Computed values

Hf4Se3S5 (Cm, no. 8) was studied in PBE+D3(BJ), where its average spacing between adjacent layers equals 5.924 Å.
Within DFT-PBE, the (11-20) surface of trigonal BaSi2 (P-3m1) (8.2 Å film) is found to have a density of electronic states g(E) within roughly 0.2 eV on either side of the Fermi level of 0.332 states/eV per atom.
Within PBE+D3(BJ), AlVSe4 (P2/m, no. 10) is found to have a magnetic moment per atom of 0.06 μ_B/atom.
CoNi2Fe (P4/mmm, no. 123) was studied in PET-OMat-S (machine-learned potential), where its E_f equals -0.06 eV atom⁻¹.